We ran PW91 on Zn3HgTe4 in Amm2 (Ima2 order) and found that its calculated E_gap is 0.6 eV.
We ran HSE03 on HfTiO2S2 in Cmmm (under 16 GPa) and found that its calculated E_gap is 0.0 eV.
When Mn2SnTiO6 in R3 is calculated with HSE06, the calculated E_gap is 2.8 eV.
We ran optB88-vdW on rocksalt GeS in Fm-3m (under 2.5 GPa) and found that its calculated E_gap is 0.0 eV. When GeS (Pnma) at ambient pressure is measured, the band gap is 1.7 eV (approximate value).